DFT results

revPBE run on rhombohedral GaIn6Sb7 (No. 160) (remark: doubtful: it includes the strain energy of another functional's geometry) finished: formation enthalpy = -0.2 eV/atom